DFT results

With DFT (r2SCAN), we obtain for a neutral Ru-on-B antisite in ThRu3B2 (P6/mmm) (36-atom cell, from the pure elements) a defect formation energy of 4.10 eV.
Calculations on K2MgNiF6 (P4/mmm) with PET-OMat-S+D3(BJ) (machine-learned potential) yield an energy of mixing from KNiF3 and KMgF3 in the Pm-3m structure of -1.333 meV/atom.
Calculations on hexagonal tantalum nitride (P-6m2, hexagonal) (ε_biaxial = -2.4%, strain plane (0001)) with DFT (PBE) yield a density of states within about 0.4 eV of the Fermi level of 0.045 states/eV per atom.
With DFT (PBEsol), we obtain for Si6C4SnGe (P1) (remark: doubtful: the cell and its end members may not have kept one structure) an energy of mixing from Si3C2Ge and Si3C2Sn in the P21 structure of 15.83 meV/atom.
With DFT (PBE), we obtain for SiC3 (C2) a calculated band gap of 1.92 eV.
With PET-MAD-S 1.6 (machine-learned potential), we obtain for a (001)-oriented surface of monoclinic ordered Ge0.5Si0.5O2 (P21, monoclinic) (7.0 Å thick layer) a surface energy of 1.70 J/m2.
Calculations on a neutral P vacancy (next to 3 Ga and 1 In) in InGaP2 (P3m1) (36-atom cell, from the pure elements) with revPBE (remark: doubtful: it includes the strain energy of another functional's geometry) yield a defect formation energy of 2.37 eV.
Calculations on a (110)-oriented surface of orthorhombic Ba2PtH6 (Cmce, orthorhombic) (10.9 Å thick layer) with DFT (r2SCAN) yield an electron affinity of 1.44 eV.
Calculations on the (001) surface of Ta (Pm-3n) (3.3 Å film) with DFT (PBEsol) yield a mean distance to the nearest neighbour of 2.540 Å, a distance between the film's outermost nuclei of 2.416 Å and a shortest distance between two atoms of 2.416 Å.
Calculations on a (010)-oriented surface of monoclinic LiSbSe2 (Cm, monoclinic) (11.2 Å thick layer) with HSE06@PBE yield an electron affinity of 4.31 eV.
With PW91, we obtain for HfTiSi2 (Pmc21) a density of states within about 0.2 eV of the Fermi level of 0.268 states/eV per atom.
With PBE+D3(BJ), we obtain for a two-dimensional structure of monoclinic ordered Sn0.5Ge0.5S0.5Se1.5 (Cm, monoclinic) (4 monolayers) (remark: doubtful) an ionization energy of 5.98 eV.
Calculations on a (010)-oriented surface of orthorhombic ordered Cd0.5Zn0.5S0.5Se0.5 (Pmc21, orthorhombic) (14.1 Å thick layer) with DFT (LDA) yield an electron affinity of 4.50 eV.
With DFT (r2SCAN), we obtain for a Ge dopant on a C site in trigonal TiMo3C2N2 (P-3m1, trigonal) (1 of 8 replaced) a density of states within about 0.4 eV of the Fermi level of 0.348 states/eV per atom.
With HSE03, we obtain for the (11-20) surface of CdZnS2 (R3m) (4.0 Å film) an ionization energy of 6.63 eV.
Calculations on trigonal ScGaAlN3 (P3m1, trigonal) with DFT (PBE) yield an elastic constant C13 of 103.6 GPa, an elastic constant C33 of 268.8 GPa, an elastic constant C44 of 60.45 GPa and a Poisson's ratio (Hill average) of 0.300.
Calculations on a F dopant on an O site in scheelite hafnium germanate (1 of 16 replaced) with DFT (PBEsol) yield a substitution energy of 1.47 eV.
With revPBE, we obtain for the (111) surface of bcc Fe (Im-3m) (11.3 Å film) (remark: doubtful: it includes the strain energy of another functional's geometry) a surface energy of 2.60 J/m2. In the lab, Fe (Im-3m) shows a mean surface energy of 2.1 J/m² (generally measured just below the melting point).
Calculations on rhombohedral BiSbSeTe2 (R3m, rhombohedral) with PET-MAD-S 1.6+D3(BJ) (machine-learned potential) yield a bulk modulus of 32 GPa.
Calculations on orthorhombic hafnium oxide (Pca21, orthorhombic) with DFT (PBEsol) yield a lattice constant a of 5.206 Å, a lattice constant b of 4.997 Å, a lattice constant c of 5.021 Å, a density of 10.71 g/cm³, a mean distance to the nearest neighbour of 2.049 Å and a shortest distance between two atoms of 2.021 Å. Experimentally, HfO2 (tetragonal, P42/nmc) has a density of 10.01 g/cm³ (high-temperature phase).
Calculations on CsRbLa2Si8 (C2) with DFT (PBE) yield a density of states within about 0.4 eV of the Fermi level of 0.289 states/eV per atom.
Calculations on a neutral Hf-on-Nb antisite defect in rhombohedral Hf2Ti2NbN5 (R3m, rhombohedral) (40-atom supercell) with DFT (r2SCAN) yield a density of states within about 0.4 eV of the Fermi level of 0.359 states/eV per atom.
With DFT (LDA), we obtain for a (110)-oriented surface of chalcopyrite copper gallium diselenide (6.0 Å thick layer) (remark: doubtful: it includes the strain energy of another functional's geometry) a surface energy of 0.51 J/m2.
Calculations on a (001)-oriented surface of rock-salt titanium nitride (Fm-3m, cubic) (4.2 Å thick layer) with DFT (PBE) yield a mean distance to the nearest neighbour of 2.058 Å, a distance between the film's outermost nuclei of 2.198 Å and a shortest distance between two atoms of 2.058 Å.